r²SCAN run on La2Pt4Ge3Si [P-4m2] finished: unscreened Drude plasma energy = 4.49 eV, smallest principal Drude plasma energy ħω_p = 2.56 eV, ħω of the lowest plasmon = 13.21 eV, localized surface plasmon resonance quality factor −ε1/ε2 at 633 nm = 0.16, solar absorptance of an opaque sample = 44 %, fraction of daylight transmitted by a 10-nm-thick film = 38 %
r²SCAN run on Mg₂RhSi₃ [P6₃/mmc, no. 194] finished: unscreened Drude plasma energy = 2.49 eV, smallest principal Drude plasma energy ħω_p = 1.86 eV, ħω of the lowest plasmon = 16.90 eV, solar absorptance of an opaque sample = 43 %, fraction of daylight transmitted by a 10-nm-thick film = 12 %, hyperbolic spectral bandwidth Δ(ħω) = 0.00 eV